Formula	Space group	Functional	Density [g/cm³]	Mean distance to the nearest neighbour [Å]	Lattice constant a [Å]	Lattice constant c [Å]	Mean distance from the Ti site to its 4 nearest neighbours [Å]
TiSiC$_{2}$	P3m1, no. 156	DFT-PBEsol	3.584	1.929	3.187	15.80	2.001